Simulation summary

Formula, Space group, Method, r2SCAN resistivity of a square wire of width 8 nm at 300 K [micro-ohm cm]
tetragonal C2NiSc, "P4/nmm, No. 129", r²SCAN, 46.6
ZrCuAl4, I4/mmm, r²SCAN, 25.7
hexagonal B4NbTi, "P6/mmm, No. 191", r²SCAN, 16.2
Hf2Nb9Tc, Pmm2, r²SCAN, 37.4
monoclinic Ca3Rh, "C2/m, No. 12", r²SCAN, 38.8
orthorhombic B2NbV, "Amm2, No. 38", r²SCAN, 24.9
tetragonal Al2GeHf, "I4/mmm, No. 139", r²SCAN, 28.3
tetragonal AuBCaPt2, "P4mm, No. 99", r²SCAN, 30.2
trigonal Al2CaGe2Zn2, "P-3m1, No. 164", r²SCAN, 36.3
ScHf4C5, I4/m, r²SCAN, 20.1
Sc2NS, R-3m, r²SCAN, 36.4
tetragonal ordered Mg0.25Zn0.75Au, "P4/mmm, No. 123", r²SCAN, 21.2
Li3Pd2, R-3m, r²SCAN, 16.4
tetragonal B2CNi2Sm, "I4/mmm, No. 139", r²SCAN, 27.8
trigonal GeNb2Ta2V7, "P-3m1, No. 164", r²SCAN, 119.2
Hf2TiSnB4, P-6m2, r²SCAN, 29.0
orthorhombic PdPt2Zr, "Cmcm, No. 63", r²SCAN, 48.9
SnP, I4mm, r²SCAN, 17.1
hexagonal InNZr2, "P63/mmc, No. 194", r²SCAN, 48.5
Ni3PdZn4, I4/mmm, r²SCAN, 10.6
trigonal Pt3Re4, "P-3m1, No. 164", r²SCAN, 31.6
tetragonal AcGe3Ni, "I4mm, No. 107", r²SCAN, 24.9
trigonal B2C2OZr4, "P-3m1, No. 164", r²SCAN, 27.6
Lu2Au3Al5, Cmc21, r²SCAN, 21.8